Calculated properties

- CaMnCl4 (P2/m): LDA maximum site-projected spin moment 4.426 Bohr magnetons
- wolframite-type ScTaO4 (P2/c), +1.2% uniaxial strain along [010]: r2SCAN atomic volume 11.8 Å^3/atom
- Pb2HgSn3S6 (C2/m): N12-SX calculated Eg^dir 0.831 eV, median optical transition energy 2.978 eV
- Hf2Sn (I4/mmm), -1.5% biaxial strain in the (001) plane: HSE06 calculated Eg 0.00 eV
- Rb3Cs3Cd6AsP5 (P31m), -2.25% uniaxial strain along [1-100], other dimensions held: PBEsol ΔE vs. the undeformed cell 4.437 meV per atom, σ (uniaxial, tension positive) -2.071 GPa
- C4H12Br4FeAs (F-43m), at 2 GPa: HSE06+D3 net magnetic moment μ 0.23 μB/atom
- MoReSe4, nanosheet, -0.5% uniaxial strain along a shortest lattice vector: r2SCAN calculated Eg 0.00 eV
- 1T-NbTe2 (P-3m1): HSE06 average DOS within approximately ±0.2 eV of the Fermi level 0.483 states/eV per atom, average vF 5.915 10⁵ m/s